α-PbO2-type TiO2 with 4 Ta for Ti and 1 Ti vacancy in 12 formula units (lowest arrangement found, stress-free, space group P1) was studied in HSE06 on r²SCAN+rVV10 geometries (remark: not checked against measurements; the α-PbO2-type cell's phonons weren't tested), where its theoretical bandgap energy equals 4.42 eV.
tin-doped ZrO2, antipolar orthorhombic phase (Pbca), dopant concentration 18.8% of cation sites (stress-free, one quasi-random Zr26Sn6O64 cell) was studied in HSE06 on r²SCAN+rVV10 geometries (remark: not checked against measurements), where its theoretical bandgap energy (counting any defect levels) equals 5.01 eV.
Within DFT-LDA, a 4-layer stack of InSe in AbbA CaaC BccB CbbC stacking (sites lettered from the bottom, anions in capitals) (remark: not checked against measurements) is found to have a theoretical bandgap energy of 0.69 eV.
antipolar orthorhombic (Pbca) ZrO2 with Dy on 12.5% of the cation sites and compensating vacancies on 3.12% of the O sites (stress-free, one quasi-random Zr28Dy4O62 cell) was studied in HSE06 on r²SCAN+rVV10 geometries (remark: not checked against measurements; 4f levels left out), where its theoretical bandgap energy (counting any defect levels) equals 5.22 eV.
Within r²SCAN+rVV10, tetragonal (P42/nmc) HfO2 with In on 3.12% of the cation sites and Ta on 3.12% of the cation sites (stress-free, one quasi-random Hf30InTaO64 cell) (remark: not checked against measurements) is found to have a theoretical bandgap energy (counting any defect levels) of 4.50 eV.
Pca2₁ ZrO2 with 6.25% Gd on cation sites, compensated by vacancies on 1.56% of O sites ((001) film at -1% biaxial strain, one quasi-random Zr30Gd2O63 cell) was studied in DFT-LDA (remark: not checked against measurements; 4f levels left out), where its theoretical bandgap energy (counting any defect levels) equals 3.63 eV.
ZrO2 in the tetragonal P42/nmc phase with 25% cerium substitution on the cation sublattice (stress-free, one quasi-random Zr24Ce8O64 cell) was studied in HSE06 hybrid DFT (remark: not checked against measurements), where its theoretical bandgap energy (counting any defect levels) equals 4.04 eV.
Within r2SCAN meta-GGA, tetragonal (P42/nmc) ZrO2 with Cd on 3.12% of the cation sites and compensating vacancies on 1.56% of the O sites (stress-free, one quasi-random Zr31CdO63 cell) (remark: not checked against measurements) is found to have a theoretical bandgap energy (counting any defect levels) of 4.06 eV.
Within DFT-LDA, anatase-type TiO2 with Ti-site co-doping by 1 Ba and 2 Ta per 8 formula units (lowest arrangement found, stress-free, space group P2) (remark: not checked against measurements) is found to have a theoretical bandgap energy of 1.83 eV.
t-phase Hf0.5Zr0.5O2 (P42/nmc) with 18.8% In (cation-site basis) and 4.69% compensating O vacancies (O-site basis) (stress-free, one quasi-random Hf13Zr13In6O61 cell) was studied in HSE06 on r²SCAN+rVV10 geometries (remark: not checked against measurements; the tetragonal cell is distorted, and is tetragonal only on average; nearer to cubic than to tetragonal), where its theoretical bandgap energy (counting any defect levels) equals 4.71 eV.
Ga/Nb co-doped tetragonal HfO2 (P42/nmc) with 12.5% Ga and 12.5% Nb on the cation sites (stress-free, one quasi-random Hf24Ga4Nb4O64 cell) was studied in HSE06 on r²SCAN+rVV10 geometries (remark: not checked against measurements; the tetragonal cell is distorted, and is tetragonal only on average), where its theoretical bandgap energy (counting any defect levels) equals 4.63 eV.
Within HSE06 on r²SCAN+rVV10 geometries, ZnO (wurtzite, P6_3mc) ((0001) film at +1% biaxial strain) (remark: this method missed its lab check) is found to have a theoretical bandgap energy of 2.57 eV.
Within HSE06 on r²SCAN+rVV10 geometries, rutile TiO2 with 2 Al_Ti and 1 V_O per 8-f.u. cell (lowest arrangement found, (110) film strained 50% of the way to the lattice of IrO2, space group Cm) (remark: not checked against measurements) is found to have a theoretical bandgap energy of 3.83 eV.
Within DFT-LDA, zinc blende GaN with Y on 8.33% of the cation sites (stress-free, one quasi-random Ga44Y4N48 cell) (remark: the same calculation in HSE06 missed its lab check) is found to have a theoretical bandgap energy (counting any defect levels) of 1.99 eV.
wurtzite Al0.67Sc0.33N with B on 8.33% of the cation sites ((0001) film at -1% biaxial strain, one quasi-random Al28Sc16B4N48 cell) was studied in GGA-PBEsol (remark: the same calculation in HSE06 missed its lab check), where its theoretical bandgap energy (counting any defect levels) equals 2.43 eV.
wurtzite-type AlN with scandium substituted on 8.33% of the cation sites ((0001) film at 0% biaxial strain, one quasi-random Al44Sc4N48 cell) was studied in r2SCAN meta-GGA (remark: the same calculation in HSE06 missed its lab check), where its theoretical bandgap energy (counting any defect levels) equals 4.69 eV.
Within DFT-LDA, antipolar orthorhombic (Pbca) HfO2 with La on 6.25% of the cation sites, Al on 6.25% of the cation sites and compensating vacancies on 3.12% of the O sites (stress-free, one quasi-random Hf28La2Al2O62 cell) (remark: not checked against measurements) is found to have a theoretical bandgap energy (counting any defect levels) of 3.92 eV.
Within HSE06 on r²SCAN+rVV10 geometries, monoclinic (P21/c) ZrO2 with Ti on 6.25% of the cation sites (clamped to the polar phase's (001) plane at +1% biaxial strain, in its own lowest orientation, one quasi-random Zr30Ti2O64 cell) (remark: not checked against measurements) is found to have a theoretical bandgap energy (counting any defect levels) of 4.71 eV.
wurtzite-type AlN with yttrium substituted on 4.17% of the cation sites (stress-free, one quasi-random Al46Y2N48 cell) was studied in r²SCAN+rVV10 (remark: the same calculation in HSE06 missed its lab check), where its theoretical bandgap energy (counting any defect levels) equals 4.60 eV.
Within r²SCAN+rVV10, polar orthorhombic (Pca21) HfO2 with Al on 6.25% of the cation sites and compensating vacancies on 1.56% of the O sites (clamped to the polar phase's (001) plane at +3% biaxial strain, in its own lowest orientation, one quasi-random Hf30Al2O63 cell) (remark: not checked against measurements) is found to have a theoretical bandgap energy (counting any defect levels) of 4.16 eV.
polar orthorhombic (Pca2_1) HfO2, Gd on 6.25% of cation sites, Sc on 6.25% of cation sites, compensating O vacancies on 3.12% of O sites (stress-free, one quasi-random Hf28Gd2Sc2O62 cell, lowest unconstrained path found for polarization reversal in 32 formula units) was studied in HSE06 on r²SCAN+rVV10 geometries (remark: 4f levels left out), where its theoretical bandgap energy (at the transition state) equals 5.92 eV.
rutile-type TiO2 with 1 Y and 1 Ta substituted on the Ti sublattice per 8-formula-unit cell (lowest arrangement found, stress-free, space group Cm) was studied in r²SCAN+rVV10 (remark: not checked against measurements), where its theoretical bandgap energy equals 2.42 eV.
Within HSE06 on r²SCAN+rVV10 geometries, Pca2₁ Hf0.5Zr0.5O2 with 3.12% Mg on cation sites, compensated by vacancies on 1.56% of O sites ((111) film at -3% biaxial strain, one quasi-random Zr16Hf15MgO63 cell, uniform polarization reversal through the tetragonal structure) (remark: the tetragonal structure is no minimum here, so the path may pass by others) is found to have a theoretical bandgap energy (at the transition state) of 5.35 eV.
Within GGA-PBEsol, Al:ZrO2 in the antipolar Pbca phase, 6.25 cation% Al, with compensating V_O on 1.56% of O sites (clamped to the polar phase's (001) plane at +2% biaxial strain, in its own lowest orientation, one quasi-random Zr30Al2O63 cell) (remark: not checked against measurements) is found to have a theoretical bandgap energy (counting any defect levels) of 3.56 eV.
Within HSE06 on r²SCAN+rVV10 geometries, wurtzite ZnO with Be on 8.33% of the cation sites ((0001) film at -2% biaxial strain, one quasi-random Zn44Be4O48 cell) (remark: this method missed its lab check) is found to have a theoretical bandgap energy (counting any defect levels) of 2.79 eV.
magnesium- and silicon-codoped wurtzite AlN, with 16.7% and 16.7% of cation sites occupied, respectively ((0001) film at +2% biaxial strain, one quasi-random Al32Mg8Si8N48 cell) was studied in HSE06 on r²SCAN+rVV10 geometries (remark: this method missed its lab check), where its theoretical bandgap energy (counting any defect levels) equals 4.14 eV.
scandium-doped zinc blende GaN, 29.2 at.% on the cation sublattice (stress-free, one quasi-random Ga34Sc14N48 cell) was studied in GGA-PBEsol (remark: the same calculation in HSE06 missed its lab check), where its theoretical bandgap energy (counting any defect levels) equals 2.39 eV.
Within HSE06 on r²SCAN+rVV10 geometries, the polar AbA BcB configuration of parallel bilayer MoSe2 (at -1% biaxial strain, sites lettered from the bottom, anions in capitals) (remark: not checked against measurements) is found to have a theoretical bandgap energy of 1.88 eV.
polar orthorhombic (Pca21) Hf0.5Zr0.5O2 with Gd on 12.5% of the cation sites and Ta on 12.5% of the cation sites (stress-free, one quasi-random Hf12Zr12Gd4Ta4O64 cell) was studied in HSE06 hybrid DFT (remark: not checked against measurements; 4f levels left out), where its theoretical bandgap energy (counting any defect levels) equals 5.25 eV.
layered hexagonal AlN doped with 33.3 cat% In, held flat (clamped to the wurtzite phase's (0001) plane at 0% biaxial strain, one quasi-random Al32In16N48 cell) was studied in GGA-PBEsol (remark: the same calculation in HSE06 missed its lab check), where its theoretical bandgap energy (counting any defect levels) equals 1.77 eV.
Within GGA-PBEsol, polar orthorhombic (Pca21) Hf0.5Zr0.5O2 with Ca on 9.38% of the cation sites and compensating vacancies on 4.69% of the O sites (stress-free, one quasi-random Zr15Hf14Ca3O61 cell) (remark: not checked against measurements; a more distorted form of the stress-free polar phase is lower) is found to have a theoretical bandgap energy (counting any defect levels) of 3.65 eV.
Si-doped, O-deficient polar orthorhombic Pca2_1 HfO2 with Si on 3.12% of cation sites and uncompensated vacancies on 1.56% of O sites (stress-free, one quasi-random Hf31SiO63 cell, uniform polarization reversal with oxygen crossing the cation planes, through Pbcm) was studied in HSE06 on r²SCAN+rVV10 geometries, where its theoretical bandgap energy (at the transition state) equals 2.32 eV.